Computed values

InGaSe2 [P-6m2, #187], neutral Se monovacancy (VSe) (next to 3 Ga), relative to the pure elements, supercell of 32 atoms by PBE+D3(BJ) -> E_f 3.1 eV
LiGaO2 [P41212, #92], (0 0 1) facet, film thickness 6.4 Å by PBEsol -> average nearest-neighbor distance 1.821 Å, film thickness (nucleus to nucleus) 5.025 Å, separation of the closest pair of atoms 1.742 Å
rock-salt MgS [Fm-3m, #225], (0 0 1) facet, film thickness 12.9 Å by PBE -> EA 2.7 eV
tetragonal WSi2, (0 0 1) facet, film thickness 15.7 Å by r2SCAN -> near-Fermi-level density of states (DOS, window half-width ≈ 0.2 eV) 0.259 states/eV per atom